According to r2SCAN+rVV10, monoclinic RuTiS3 [P21/c, No. 14] has a magnetization M of 0.0 μB/atom. According to r²SCAN, orthorhombic TiSrO [Amm2, No. 38] has a magnetization M of 0.0 μB/atom. At the r²SCAN level, CuHfO3 [P21] shows a magnetization M of 0.0 μB/atom. According to SCAN, tetragonal Cr2Sc2Ba3Si2O5 [I4/mmm, No. 139] (remark: the magnetic order is undecided) has a magnetization M of 0.4 μB/atom. According to r2SCAN+U, triclinic MoCoNi2O6 [P-1, No. 2] has a magnetization M of 0.0 μB/atom. According to rev-vdW-DF2, monoclinic nitrogen dioxide [P21, No. 4] has a magnetization M of 0.0 μB/atom. According to r²SCAN, orthorhombic MnLiPo2 [Pnnm, No. 58] has a magnetization M of 1.0 μB/atom. At the r²SCAN level, Co6InN3 [Pmm2] (remark: the magnetic order is undecided) shows a magnetization M of 1.0 μB/atom. According to r²SCAN, HfBeB2 [Pnma] has a magnetization M of 0.0 μB/atom. At the r²SCAN level, cubic V4Si [P213, No. 198] shows a magnetization M of 0.0 μB/atom. At the GGA-PBEsol level, trigonal NiCo [P-3m1, No. 164] shows a magnetization M of 1.1 μB/atom. Measurements on NiCo (Fm-3m) find a saturation moment per atom of 1.2 μB (extrapolated to 0 K and infinite field, magnetic induction). According to SCAN, orthorhombic aluminium arsenate [Cmmm, No. 65] has a magnetization M of 0.0 μB/atom.